First-principles data

NbTaZr₂Ge₂ (Immm, No. 71) ((001) in-plane biaxial strain of +2.4%, no out-of-plane cell relaxation) was studied in DFT (r2SCAN), where its mean nearest-neighbor separation equals 2.821 angstrom, its smallest first-neighbour distance of zirconium equals 2.850 angstrom and its longest Zr–neighbour distance in the first coordination sphere equals 2.866 angstrom.
Within DFT (r2SCAN), Sb₂AsTe (C2/m, No. 12) (+3% [010]/[100] shear strain) is found to have a mean nearest-neighbor separation of 2.962 angstrom, a smallest first-neighbour distance of arsenic of 2.898 angstrom and a longest As–neighbour distance in the first coordination sphere of 3.061 angstrom.
SnGaIr₂Fe₄ (P4̄m2, No. 115) (at the lattice parameters of Fe₄Ir₂GaGe) was studied in DFT (r2SCAN), where its mean nearest-neighbor separation equals 2.541 angstrom and its average distance from the Sn site to its 8 nearest neighbors equals 2.600 angstrom.
FePd3B4 (Pmm2) (spins 120° spiral) was studied in DFT-PBEsol, where its mean nearest-neighbor separation equals 2.020 angstrom.
Within rev-vdW-DF2, V₃Se₄Te₂ (P3m1, No. 156) (magnetic moments reversed on every other (112̄0) plane) is found to have a mean nearest-neighbor separation of 2.557 angstrom.
cubic perovskite VBaO₃ (+3% strain along [111], no Poisson relaxation) was studied in DFT-PBEsol, where its mean nearest-neighbor separation equals 2.126 angstrom, its smallest first-neighbour distance of barium equals 2.756 angstrom and its longest Ba–neighbour distance in the first coordination sphere equals 2.812 angstrom.
V₃SSe₅ (Cm, No. 8) (at the lattice parameters of Mo₃SSe₅) was studied in r2SCAN+D3(BJ), where its mean nearest-neighbor separation equals 2.437 angstrom and its average distance from the V site to its 6 nearest neighbors equals 2.463 angstrom.
Within DFT (r2SCAN), MoN (P6₃/mmc, No. 194) (+1.5% [0001]/[112̄0] shear strain) is found to have a mean nearest-neighbor separation of 2.143 angstrom, a smallest first-neighbour distance of nitrogen of 2.124 angstrom and a longest N–neighbour distance in the first coordination sphere of 2.226 angstrom.
Within DFT (r2SCAN), Sn₂ZnMgP₄O₁₆ (C2/m, No. 12) ((001) in-plane biaxial strain of +3%, no out-of-plane cell relaxation) is found to have a mean nearest-neighbor separation of 1.610 angstrom, a smallest first-neighbour distance of oxygen of 1.490 angstrom and a longest O–neighbour distance in the first coordination sphere of 1.577 angstrom.
Within rev-vdW-DF2, Sb₂SSeTe (C2/m, No. 12) ((100) in-plane biaxial strain of -3%, no out-of-plane cell relaxation) is found to have a mean nearest-neighbor separation of 2.828 angstrom, a smallest first-neighbour distance of tellurium of 2.944 angstrom and a longest Te–neighbour distance in the first coordination sphere of 2.966 angstrom.
Sn₅S₇ (P3̄m1, No. 164) ((0001) in-plane biaxial strain of +1.6%, no out-of-plane cell relaxation) was studied in r2SCAN+rVV10, where its mean nearest-neighbor separation equals 2.676 angstrom, its smallest first-neighbour distance of tin equals 2.624 angstrom and its longest Sn–neighbour distance in the first coordination sphere equals 2.971 angstrom.
C38-type AlMnGe ((001) in-plane biaxial strain of -2.25%, no out-of-plane cell relaxation) was studied in DFT-PBEsol, where its mean nearest-neighbor separation equals 2.480 angstrom, its smallest first-neighbour distance of aluminum equals 2.492 angstrom and its longest Al–neighbour distance in the first coordination sphere equals 2.662 angstrom.